{"compound": "Ga5AlN2P4", "space_group": "P3m1, #156", "system": "under biaxial strain of +0.8% in the (11-20) plane", "method": "PET-OMat-S+D3(BJ) (machine-learned potential)", "V/N [Å³/atom]": 17.4}
{"compound": "Rb2KPdF6", "space_group": "I4/m, #87", "method": "vdW-DF3-opt1", "density of states N(E) averaged over approximately E_F ± 0.4 eV [states/eV per atom]": 0.314}
{"compound": "LaAuAl3", "space_group": "I4mm, #107", "method": "BLYP", "V/N [Å³/atom]": 22.4}
{"compound": "perovskite lanthanum lutetium oxide", "system": "uniaxially strained by +2% along [100]", "method": "PET-OMat-S (machine-learned potential)", "energy relative to the unstrained structure [meV/atom]": 3.504, "uniaxial stress (+ tensile, − compressive) [GPa]": 3.853}
{"compound": "aluminium tetraoxycarbide", "space_group": "Cmc2_1, #36", "method": "evGW0@r²SCAN", "calculated electronic band gap [eV]": 6.21}
{"compound": "Ba2Sc2O5", "space_group": "P4/mmm, #123", "method": "HSE", "remark": "without LO-TO splitting", "maximum zone-center phonon frequency (no LO-TO splitting) [1/cm]": 742}
{"compound": "Lu2Sc3AgSe8", "space_group": "R3m, #160", "method": "GGA-PBEsol", "E_f [eV per atom]": -1.51}
{"compound": "TiNi2", "space_group": "Fd-3m, #227", "system": "uniaxially strained by +0.8% along [001]", "method": "EAM (force field)", "lowest zone-centre optic mode frequency (negative when imaginary) [1/cm]": 82.80}